According to r2SCAN meta-GGA, Ac2BaTl3 [P4/mmm] has a width of the hyperbolic region of 0.00 eV and an average interband contribution to Im(ε) in the 800–2500 nm range of 34.
At the r2SCAN meta-GGA level, B2MoNb [Pmc21] shows a V_zz at the Nb nucleus of -1.57 ×10²¹ V/m², a niobium electric field gradient (EFG) asymmetry parameter of 0.50, a Nb quadrupolar coupling constant C_Q (absolute value) of 12.2 MHz, a highest NQR transition frequency for Nb of 1.99 MHz, a V_zz at the Mo nucleus of 2.11 ×10²¹ V/m² and a molybdenum electric field gradient (EFG) asymmetry parameter of 0.36.